Calculated properties

crystal & space group & case & experiment & theory & remark & result \\
\hline
Cu2InAlO4 & P-3m1 & (11-20) surface, 7.7 Å film & - & PBEsol+U & - & E$_{vac}$ − E$_{VBM}$ 4.81 eV \\
P1 Pb1 S1 Y1 & P4/mmm, No. 123 & (110) surface, 8.7 Å thick film & - & PBE & - & E$_{vac}$ − E$_{VBM}$ 3.18 eV \\
RuCoAl2 & P21 & - & - & PET-OMat-S (machine-learned potential) & - & formation energy from the elements -0.43 eV atom⁻¹ \\
B2 AlPd & Pm-3m & neutral Pd vacancy, 32-atom cell & - & PBEsol & - & mean radial displacement of the defect's first coordination shell (positive outward) -0.069 Å; maximum host-atom displacement 0.069 Å \\
As1 Ga3 In1 P1 Sb2 & Cm, No. 8 & (010) surface, 6.3 Å thick film & - & MACE-MPA-0 (machine-learned potential) & - & E$_{surf}$ 0.45 J m-2 \\
In1 N4 Sc2 Y1 & I$\bar{4}$m2, No. 119 & neutral missing yttrium atom ($\mathrm{V_{Y}}$), 32-site supercell & - & PBEsol & doubtful: the moment doesn't fit the electron count, so bands are partly filled on this k-mesh & total spin magnetic moment of the cell 1.148 μB; maximum spin magnetic moment on a single atom 0.124 μB \\
cubic PbF$_2$ & - & - & formation enthalpy -675.99 kJ/mol (β, 298.15 K) & LDA & doubtful: it includes the strain energy of another functional's geometry & formation energy from the elements -2.48 eV atom⁻¹ \\
dhcp Al & P63/mmc & (0001) surface, 4.7 Å film & - & PBEsol & - & average nearest-neighbor distance 2.824 Å; slab thickness d between the centres of the outermost atoms 2.380 Å; shortest nearest-neighbor distance 2.824 Å \\
Mg2 N4 Si1 Sn1 & I$\bar{4}$, No. 82 & neutral antisite magnesium on the silicon sublattice ($\mathrm{Mg_{Si}}$), 40-site supercell & - & PBEsol & - & total spin magnetic moment of the cell 1.999 μB; maximum spin magnetic moment on a single atom 0.218 μB \\
YTeF & P4/nmm & (100) surface, 8.1 Å film & - & LDA & - & CBM depth below vacuum 3.87 eV \\
cubic CdTe & F$\bar{4}$3m, No. 216 & (110) surface, 11.4 Å thick film & bulk CdTe (F-43m): band gap 1.45 eV (bulk) & HSE06 & - & calculated band gap E$_g$ 2.19 eV \\
Mg3 P1 Sb1 & Cmme, No. 67 & - & - & PBE & - & cell volume per atom 25.3 A^3/atom \\
Ge7 Si1 & P3m1, No. 156 & neutral missing germanium atom ($\mathrm{V_{Ge}}$) (site 4 of 7), silicon-rich, 32 atoms/cell & - & LDA & doubtful: it includes the strain energy of another functional's geometry & formation energy 2.66 eV \\
Ge2 O8 Ta1 Y1 & I$\bar{4}$, No. 82 & - & - & vdW-DF-C09 & doubtful: it includes the strain energy of another functional's geometry & formation energy from the elements -2.62 eV atom⁻¹ \\
N2 V1 W1 & Imm2, No. 44 & (100) surface, 9.8 Å thick film & - & PBEsol & - & calculated band gap E$_g$ 0.00 eV \\
Mo1 Ta2 & Fmmm, No. 69 & - & - & rSCAN & - & DOS within ~0.4 eV of E$_F$ 0.865 states/eV per atom \\